| Crystal | Space group | System | Theory | Remark | Highest-frequency Γ mode without LO–TO splitting [cm^-1] |
|---|---|---|---|---|---|
| Zn2SnSiAs4 | I-42m | +1.6% biaxial strain parallel to (001), zero out-of-plane strain | r²SCAN | without LO-TO splitting | 389 |
| Ga5AlP6 | Pmm2 | - | r²SCAN | without LO-TO splitting | 447 |
| TiTa2Ru | F-43m | at a pressure of 9 GPa | HSE06 | without LO-TO splitting | 268 |
| In5As4Sb | R3m | at a pressure of 1.5 GPa | PBEsol | without LO-TO splitting | 224 |
| Zr4CN3 | Pm-3m | - | r²SCAN | without LO-TO splitting | 534 |
| Mg2SnSiP4 | I-4 | - | PBEsol | without LO-TO splitting | 461 |
| MgZn3O4 | P-4m2 | fixed CdZn3O4 cell | r²SCAN | without LO-TO splitting | 565 |
| Ga3In2P4Sb | Cm | - | r²SCAN | without LO-TO splitting | 363 |
| VTaNbIr | F-43m | fixed TiTaNbIr cell | optB88-vdW | without LO-TO splitting | 212 |
| InGa5BSb7 | R3m | - | PBEsol | without LO-TO splitting | 534 |
| CsMg4P2As | P4/mmm | - | r²SCAN | without LO-TO splitting | 355 |
| AlMo7 | P4/mmm | - | PBEsol | without LO-TO splitting | 325 |
| BaSrCuAg | F-43m | - | PET-OMat-S (machine-learned potential) | without LO-TO splitting | 103 |
| YNiSb | F-43m | -1.2% biaxial strain in the (001) plane | PBEsol | without LO-TO splitting | 212 |
| PbIn2S2Te2 | R3m | - | rVV10 | without LO-TO splitting | 203 |
| CsMgAgTe2 | Cmme | - | r²SCAN | without LO-TO splitting | 290 |